Calculated properties

With a collision-limit estimate on ωB97M-V//PBE0-D3(BJ), we obtain for the gas-phase reaction SeMe(tBu) → SeMe + tBu (remark: not checked against measurements) a common logarithm of an upper bound on the high-pressure-limit rate constant in s⁻¹ at 200 °C of -6.9, a common logarithm of an upper bound on the high-pressure-limit rate constant in s⁻¹ at 300 °C of -2.3 and a common logarithm of an upper bound on the high-pressure-limit rate constant in s⁻¹ at 400 °C of 0.9. With r2SCAN, we obtain for an In atom (bonded to 4 O and 1 H; to 5 O without the defect; 1.89 Å from the defect) at an O vacancy holding one H (charge +1; as H on metal; the missing O was bonded to 2 In, 1 Ga and 1 Zn; nearest metals In at 2.0 Å, Zn at 2.1 Å, Ga at 2.2 Å, In at 2.8 Å and Zn at 3.2 Å) in amorphous-phase InGaZnO4 (remark: not checked against measurements; a learned potential made the glass; without the cell's charged background, about 0.2 eV higher per unit of positive charge; with the core hole its sign may differ) an initial-state In 1s core-level binding energy shift relative to the In average in the defect-free film of 0.14 eV and a defect-induced initial-state shift in the In 1s binding energy of the same atom of 0.54 eV. With transition-state theory on optB88-vdW//r2SCAN+rVV10, we obtain for butanethiol adsorbed on O-covered TiN(111) (1 ML O in the sites the next N layer would occupy), 1/3 of the O carrying H (in-plane cell area 0.93 nm², pressure of the gas 10 Pa) (remark: not checked against measurements) a log₁₀ of the equilibrium fractional surface coverage of the undissociated molecule at 250 °C, reactions excluded of -5.0. With r2SCAN+rVV10, we obtain for the reaction HfCp(NMe2)3 → Hf(C5H5)(NMe2)2* + NMe2* (HfCp(NMe2)3 = (cyclopentadienyl)tris(dimethylamido)hafnium) at a full inhibitor layer of 1,2,4-triazole (bound by triazole → C2H2N3* + ½ H2; 5.4 per nm²) on bare Cu(111) slab (cell footprint 1.48 nm²) (remark: an unconfirmed saddle; the inhibitors move aside, over an unknown barrier) a dTS(Hf–N), reacting atoms of 2.51 angstrom and a dTS(N–Cu), reacting atoms of 2.55 angstrom. Calculations on the gas-phase reaction MoCp(CO)2(NO) → MoCp(CO)(NO) + CO with r2SCAN-D4//PBE0-D3(BJ) (remark: the same calculation in ωB97M-V missed its lab check; a ground state's spin is unsure) yield a reaction enthalpy at 298 K of 238.6 kJ mol⁻¹. With rev-vdW-DF2, we obtain for SiF adsorbed on C49 TiSi2(021) with Si termination (a < c < b setting) (remark: this method missed its lab check) a ΔEf (vs. HF(g), SiH4(g), H2(g)) of -1.79 eV. With ωB97M-V//ωB97X-D3(BJ), we obtain for the gas-phase reaction HfCpCl3 + Si(OCH3)(OSiH3)3 → Hf(OSi(OSiH3)3)Cl3 + cyclo[CH(CH3)CHCHCHCH] (second reactant: a molecular model of a methoxy group; surface modeled: silica) (remark: not checked against measurements; another of the model's groups binds in the highest saddle, which may lie too low) a ΔH‡(298 K) relative to separated reactants on the singlet surface of 230.5 kJ mol⁻¹. With PBEsol, we obtain for Be-alloyed rock-salt MgO containing 2 Be in place of Mg per 16 formula units (one quasi-random arrangement, film strained +2% biaxially in the (001) plane, P1 structure) (remark: not checked against measurements) a lowest zone-centre optical mode frequency (32-atom cell, LO–TO splitting neglected) of 183 cm⁻¹ and a max. optical phonon freq. at Γ (32-atom cell, no NAC) of 858 cm⁻¹. With LAK on r2SCAN geometries, we obtain for an O atom (bonded to 3 In; 2.58 Å from the defect) at interstitial H (charge +1; as a hydroxyl; nearest metals In at 2.6 Å, In at 2.6 Å, In at 2.7 Å, In at 3.2 Å and In at 3.5 Å) in amorphous 4:1:1 indium-gallium-zinc oxide (remark: such values missed their lab check; a learned potential made the glass; the structure isn't a minimum in HSE06) a C_Q (e²qQ/h) of ¹⁷O of 4.02 MHz. With r2SCAN + transition-state theory with r2SCAN vibrations, we obtain for the Al self-interstitial in Al3Nb intermetallic (space group I4/mmm) (D0_22 structure) (remark: this method missed its lab check on diffusion in compounds) a log10 of the defect diffusion coefficient along the c axis in cm²/s at 300 °C of -15.9. Calculations on an extra Ga atom in hydrogenated amorphous silicon carbide (SiC:H) with 42% H (q = 0, ensemble mean over amorphous models, lowest-energy site in each) with PBEsol on r2SCAN geometries (remark: not checked against measurements; the glass is a bond-switching model) yield a formation energy with μ_Ga = E(bulk Ga) of 1.79 eV and an E_sol vs. isolated Ga atom of -1.28 eV. Calculations on antipolar Pbca-ZrO2 with 6.25% of the host cations replaced by silicon (Zr30Si2O64 SQS supercell, one configuration, matched to the polar phase's (001) plane at -3% biaxial strain, own lowest-energy orientation) with LDA (remark: not checked against measurements) yield a relative energy with respect to the ferroelectric Pca2_1 film of -32.5 meV per formula unit. Calculations on the band of the twist of NH2 bonded to two Si (mixed with the Mo-N stretch of N bonded to Mo and Si; Si-N stretch of N bonded to Mo and Si; the lower in wavenumber of 2 such; one mode per cell) at the reacting site after the step N-H* + MoF6 → N-MoF5* + HF on β-Si3N4(0001) with 6.0 NH2 and 6.0 NH per nm² (1.5 nm² cell) with rev-vdW-DF2 (remark: such values missed their lab check in r2SCAN+rVV10; the product may have lower forms) yield an ω_harm of 1068 cm⁻¹. With ωB97M-V//ωB97X-D3(BJ), we obtain for gaseous TaF5(C2H4) (name: (ethylene)pentafluorotantalum) a C 2p component of the MO hosting the attached electron after geometry relaxation of the anion of 45 %, a Ta 5d component of the MO hosting the attached electron after geometry relaxation of the anion of 33 %, a F 2p component of the MO hosting the attached electron after geometry relaxation of the anion of 14 %, a portion of the geometry-optimised anion's extra-electron orbital falling outside the shells occupied in the free atoms of 5 % and an rms radius of the anion orbital holding the extra electron after geometry relaxation of 1.8 angstrom. Calculations on substitutional Sn on the Sc site in C-type Sc2O3 (substitutional 8a site bonded to 6 O, mean bond length at the site 2.12 Å, atoms exchanged with the pure elemental phases) with r2SCAN with HSE06 band edges (remark: not checked against measurements) yield an E_form (EF at midgap) of 5.28 eV and a q minimizing the formation energy E_f(q) at EF = Eg/2 above the VBM of 1 e. With a collision-limit estimate on ωB97M-V//PBE0-D3(BJ) with Lindemann falloff, we obtain for the gas-phase reaction C2H2 → CHC + H (remark: not checked against measurements) a log10 of an upper bound on the rate constant in s⁻¹ at 300 °C, in 100 Pa of N2 of -38.5. With transition-state theory on r2SCAN+rVV10, we obtain for the reaction O-[C4H12NSi]* + Hf(MeCp)2Me2 → O-Hf(MeCp)2Me* + [C4H12NSi]Me (Hf(MeCp)2Me2 = dimethylbis(methylcyclopentadienyl)hafnium) at a full inhibitor layer of bis(dimethylamino)dimethylsilane (bound by SiMe2(NMe2)2 + H* → SiC4H12N* + C2H7N; 1.7 per nm²) on amorphous HfO2 with 6.7 OH per nm² (1.19 nm² cell, gas at 10 Pa) (remark: not checked against measurements; crowded by its periodic images; from a constrained structure, not a true saddle; one patch of a glass that a learned potential made; other bonds change too; the final products' energy is unknown; with estimated vibrations) a base-10 logarithm of the per-site net rate in s⁻¹ at 150 °C, assuming no competing reactions of -39.8, a base-10 logarithm of the per-site net rate in s⁻¹ at 250 °C, assuming no competing reactions of -32.8 and a base-10 logarithm of the per-site net rate in s⁻¹ at 350 °C, assuming no competing reactions of -28.0. Calculations on substitutional Cd in diamond (C) (most favourable atomic arrangement for each defect charge) with HSE06 yield a (0/-) defect level above the top of the valence band of 2.55 eV, a pressure coefficient of the energy separation from the VBM up to the (0/-1) level of 3 meV/GPa and a rate of change with pressure of EC − ET for the (0/-1) level of 3 meV/GPa. With ωB97M-V//ωB97X-D3(BJ), we obtain for the reactant complex of the gas-phase reaction MoH2Cp2 + cyclo[OSiH2OSiH2OSiH2OSiH2] → MoH(OSiH2OSiH2OSiH2OSiH3)Cp2 (singlet; second reactant: a molecular model of a siloxane ring of four Si; surface modeled: silica) (remark: not checked against measurements) an enthalpy relative to the separated reactants at 298 K of -34.5 kJ mol⁻¹. With HSE06 on r2SCAN geometries, we obtain for an O atom (bonded to 3 In and 1 Zn; 3.35 Å from the defect) at an O vacancy (charge 0; the missing O was bonded to 2 In, 1 Ga and 1 Zn; nearest metals Zn at 1.4 Å, In at 2.3 Å, In at 2.4 Å, Ga at 2.4 Å and Zn at 3.5 Å) in amorphous 2:1:1 indium-gallium-zinc oxide (remark: such values missed their lab check; a learned potential made the glass; it may ionize in a larger cell; the sign means little, as η is near 1) a C_Q (e²qQ/h) of ¹⁷O of 2.70 MHz. With DD-r2SCAN, we obtain for a vanadium interstitial defect in diamond cubic Si (space group Fd-3m) (M_tot = 4 μ_B at q = +1, M_tot = 5 μ_B at q = 0) (remark: the spin is unsure; this level is far from its measurements; such values missed their lab check) a vertical emission energy for radiative electron capture at charge state +1 of 0.26 eV, a vertical photoionization energy for electron emission from charge state 0 of 0.32 eV, a vertical emission energy for radiative capture of a hole by the defect in charge state 0 of 0.83 eV and a vertical optical ionization energy, hole to the valence band, initial charge state +1 of 0.88 eV. Calculations on phosphorus incorporated on the nickel sublattice at the Σ5 (310) symmetric tilt grain boundary about [001] in CsCl-type NiAl (areal solute density 1.29 atoms/nm²) with RPBE (remark: not checked against measurements) yield an energy of segregation from the same kind of site in bulk NiAl to the most stable site (negative if bound) of -1.79 eV. Calculations on an O atom (in C3H9O3Si; bonded to C and Si; one of 2 alike) of the adsorbed product of the step O-H* + SiPh(OMe)3 → O-Si(OMe)3* + C6H6 on amorphous SiO2 with a surface OH density of 4.1 nm⁻² (surface concentration Γ = 0.69 nm⁻²) with HSE06 ΔSCF on r2SCAN+rVV10 geometries (remark: not checked against measurements; one small patch, and a learned potential made the glass; the surface is metastable, as it has a lower form; the product may have lower forms) yield a core-level O 1s binding-energy shift (relative to O bonded to C and Si in gaseous SiPh(OMe)3) of 0.37 eV. Calculations on SiH2I2_ads → SiH2I_ads + I_ads on silicon-terminated Mo3Si(110) with optB88-vdW//rev-vdW-DF2 (remark: not checked against measurements) yield an energy of reaction with all species adsorbed separately of -0.37 eV. With r2SCAN+rVV10 on rev-vdW-DF2 geometries, we obtain for an ordered monolayer of the phosphonic acid C18H39O3P (R-PO(OH)2 → RPO3H* + H*, R = octadecyl, H* on a surface anion) on bare wurtzite ZnO(10-10) (remark: not checked against measurements; a small difference, which magnifies errors; at one density or more, a proton has passed between the heads, so the equation gives their average form) a differential reaction energy per molecule from 2.98 to 3.98 molecules/nm² (negative = favorable) of -3.6 eV. With harmonic transition-state theory on optB88-vdW//rev-vdW-DF2, we obtain for the reaction Al(CH3CH(CH2)CH3)F2* → Al(CH3CH(CH2)CH3)F* + F* on Al-terminated γ-TiAl(110) (remark: the same calculation in rev-vdW-DF2 missed its lab check on barriers) a base-10 logarithm of the forward reaction rate constant in s⁻¹ at 200 °C of 6.5, a base-10 logarithm of the forward reaction rate constant in s⁻¹ at 300 °C of 7.7, a base-10 logarithm of the forward reaction rate constant in s⁻¹ at 400 °C of 8.5, a log10 kb (s⁻¹ per site, unit coverages) at 300 °C of 11.1 and a log10 of the reaction probability per gas-surface collision at 300 °C of 0.0. With PBEsol ΔSCF on r2SCAN+rVV10 geometries, we obtain for an N atom (in NH; bonded to H, and to 3 W of the surface) of reacted NH2 (split into NH (on W) and H (on W)) on bare W(110) (coverage 0.88 per nm²) (remark: its lab check passed, but had no case like this; other products may be lower) a N 1s BE (vs. EF, one-point calibration to experiment) of 397.67 eV. With ωB97M-V//r2SCAN+rVV10 with a CCSD(T) cluster correction, we obtain for the reaction SiH4(g) + Cl* → H* + SiH3Cl(g) (exchange with a surface group; the two bonds swap partners) at a surface Si atom on Cl-covered Si(001)-2×1, with one C atom just under the site (2.36 nm² cell) (remark: not checked against measurements) an energy barrier measured from the adsorbed state of 1.63 eV, an ETS − E(separated reactants) of 1.46 eV, an energy barrier of the reverse surface reaction, from adsorbed products of 1.77 eV and an overall energy barrier including desorption (largest rise from any state to a later one) of 1.63 eV. With rev-vdW-DF2, we obtain for the reaction WO(OH)* → WO2* + H* on Si-terminated tetragonal WSi2(112) (remark: this method puts whole depositions too far uphill; the surface itself rearranges) an energy of reaction with all species adsorbed separately of -0.61 eV. With PBE0-D3(BJ), we obtain for the gas-phase reaction Cu(iPr-amd) → Cu + iPr-amd (iPr-amd: N,N'-diisopropylacetamidinate) (remark: not checked against measurements) a reaction enthalpy at 298 K of 247.6 kJ mol⁻¹ and a reaction entropy at 298 K and 1 bar of 133 J/(mol K). With r2SCAN+rVV10, we obtain for tricarbonyl(trimethylenemethane)ruthenium adsorbed on a full inhibitor layer of thiophene (bound by thiophene → C4H4S*; 2.5 per nm²), less one molecule per cell, on bare Ru(0001) slab (cell footprint 1.57 nm²) (remark: it binds more strongly between the inhibitors) a shortest H–Ru distance between the molecule and the surface (H in the molecule, Ru in the surface) of 2.56 angstrom, a Ru height of the precursor above the pristine layer's top heavy atom of 2.9 angstrom and a Bader charge of the adsorbate of -0.04 e. With r2SCAN, we obtain for In at the bcc Mo Σ9 (221)[1-10] symmetric tilt GB (solute coverage of one atom per 0.89 nm²) (remark: not checked against measurements) a surface binding energy of the solute relative to a substitutional site in bulk Mo, negative for binding, for the site inherited from the cleaved boundary of -2.22 eV.